Calculated properties

Q: What does rev-vdW-DF2 give for Ag_2 adsorbed on TMS-functionalized α-cristobalite SiO₂(101) (2.4 O-TMS and 2.4 OH groups per nm²) (not reacted with the substrate) (remark: the same calculation in r2SCAN+rVV10 missed its lab check; may include a change of the surface itself; an atom lies within the surface; the flat form isn't level)?
A: The energy of the heaped or upright form relative to the flat-lying form is -0.01 eV.

Task: estimate the ωB97M-V/C-PCM//B3LYP-D4 result for the aqueous cleavage of the Si-H bond of SiH(SiH3)2-H (a cluster model of silicon) by HF (2 further explicit waters, etchant at 1 mol/L, associative path) (remark: this method missed its lab check).
Answer: ΔG‡ at 25 °C (maximum rise in G from the reactants or any prior minimum) 139.7 kJ mol⁻¹ and per-bond log10 TST rate (rate in s⁻¹) for 1 M etchant at T = 25 °C -11.7

Q: What does r2SCAN+rVV10 give for the band of the symmetric C-H stretch of CH3 bonded to three Mo (one mode per cell) at the reacting site after the step AlMe2(OiPr) → AlMe(OiPr)* + Me* on Mo(110) (clean) (cell covering 1.1 square nanometres) (remark: not checked against measurements; the product may have lower forms)?
A: The IR band intensity per simulation cell (electric field along the surface normal) is 0.4 km/mol.

Q: What does PBEsol on rescaled r2SCAN geometries give for an excess sulfur atom in a-Ti₃₇Al₂₇C₃₆ (in one cell, at the most stable site, with nearby atoms Al 2.29, Ti 2.32, Ti 2.42, Ti 2.48, Ti 2.52, Ti 2.84 Å away, without zero-point energy) (remark: not checked against measurements; the glass itself settled at a site, which makes this unsure; a most stable site has a host atom moved to another place, and a lower one may have been missed; a learned potential made the glass)?
A: The dissolution energy per atom from gaseous triplet S₂ at the most stable site is -2.14 eV.

Q: What does r²SCAN give for carbon substituting for oxygen together with added hydrogen near the amorphous HfO₂/amorphous InGa₃Zn₂O₈ interface (depth in a-InGa₃Zn₂O₈ = 6.8 Å, relative to interface 2) (remark: one site in one model; a metastable level in HSE06; the glass itself may hold the carrier; includes a wider rearrangement of the stack; an unsure charge correction; the same calculation in HSE06 missed its lab check)?
A: The (+4/+3) charge transition level above the a-InGa₃Zn₂O₈ VBM is 0.99 eV.

Task: estimate the r2SCAN on geometries relaxed in each spin result for gaseous W(C5H4tBu)2Cl2 (from the crystal with space group P21, hypothetical packing copied from the Mo analogue).
Answer: energy gap E(S = 1) − E(S = 0) 82 kJ mol⁻¹

Q: What does PBEsol on r2SCAN geometries give for an Li atom occupying an Ta site in amorphous Cu₅₀Ta₅₀ (averaged over sites) (remark: not checked against measurements; a learned potential made the glass; only 1 site gave a value; sites were chosen for an easy hop of the host's atom)?
A: The dopant–vacancy pair binding energy, adjacent Ta vacancy, positive if attractive is 0.34 eV.

Q: What does RPBE at r2SCAN's lattice give for substitutional boron on the aluminum site complexed with substitutional magnesium on the aluminum site in AlN (charge 0, Cs symmetry, local vibrational mode: the highest of 3, mainly a stretch of N-B)?
A: The wave number within the harmonic approximation is 1061 1/cm.

Task: estimate the RPBE on rescaled r2SCAN geometries result for chlorine trapped by the zirconium vacancy in hexagonal B₂Zr in P6/mmm (Cl adjacent to 4 B and 2 Zr, including the cost of creating the Zr vacancy, relative to gas-phase Cl₂ and pure zirconium) (remark: not checked against measurements).
Answer: solution energy E_sol excluding zero-point energy 9.03 eV and solution energy including r2SCAN zero-point energy 9.07 eV

Q: What does r²SCAN give for a Ga atom (bonded to 4 O; 2.66 Å from the defect) at an O vacancy (charge 0; the missing O was bonded to 2 Ga and 2 Zn; nearest metals Ga at 1.5 Å, Zn at 1.6 Å, Zn at 2.3 Å, Ga at 2.7 Å and Ga at 3.5 Å) in amorphous In-Ga-Zn-O (In:Ga:Zn = 1:3:6) (remark: such values missed their lab check; a learned potential made the glass)?
A: The ⁷¹Ga NMR quadrupolar coupling parameter C_Q is -32.8 MHz and the asymmetry parameter of the nuclear quadrupole interaction is 0.72.

Task: estimate the rev-vdW-DF2 result for SF6 adsorbed on bare Ni(111) (coverage 1.20 per nm², reacted: split into SF3 (on Ni) and 3 × F (on Ni), 3 S-F bonds opened) (remark: the same calculation in r2SCAN+rVV10 missed its lab check; other products may be lower).
Answer: reactive chemisorption energy, gas-phase reference (negative = exothermic) -2.65 eV

Task: estimate the PBEsol (partly with r2SCAN force constants) + T-matrix result for Er on Si's site in 3C-SiC in F-43m (charge -1) (remark: not checked against measurements; the defect's scattering is probably a little low; a charged defect's resonance can depend on the cell's size; from a small supercell, whose images affect the defect strongly).
Answer: lowest phonon scattering resonance frequency (sharp or broad) from phase-shift analysis 3.2 THz

Task: estimate the r2SCAN-D4//ωB97X-D3(BJ) result for the gas-phase ion-pair formation e⁻ + Co(tBu-dad)2 → Co(tBu-dad)⁺ + tBu-dad⁻ + e⁻ (tBu-dad: 1,4-di-tert-butyl-1,4-diazabutadiene) (remark: not checked against measurements).
Answer: thermochemical onset at 0 K 8.57 eV

Q: What does r²SCAN give for Zn₂SnO₄ (P₄₁₂₂), with 12.5% of Sn replaced by Ti (1.5 × 10^21 cm^-3) (non-SOC calculation, ordered array of neutral impurities, host at its undoped r2SCAN lattice constants) (remark: the same calculation in HSE06 missed its lab check; other states lie between the host-like edges)?
A: The calculated ΔEg on doping (host-like band edges) is 0.169 eV.

Task: estimate the rev-vdW-DF2 result for Al(CH₃)-covered Rh(100) (1.16 nm² of surface per periodic cell) (remark: lies above a mixture of thinner and denser layers in rev-vdW-DF2).
Answer: work function at a coverage of 3.4 per nm² 5.03 eV, adsorbate Bader charge, averaged over the adlayer, at 3.4 adsorbates/nm² 1.24 e, work function at a coverage of 5.2 per nm² 5.00 eV and adsorbate Bader charge, averaged over the adlayer, at 5.2 adsorbates/nm² 1.23 e

Q: What does r2SCAN on r2SCAN+rVV10 geometries give for a C atom (bonded to H and 2 C; one of 4 alike) of intact adsorbed benzotriazole on clean m-HfO₂(-111) (adsorbate coverage of 0.76 per nm²) (remark: at best metastable, as a reacted form is lower)?
A: The ground-state QTAIM charge of C is 0.04 e and the full span of initial-state C 1s XPS shifts within the set of like atoms (highest − lowest) is 0.28 eV.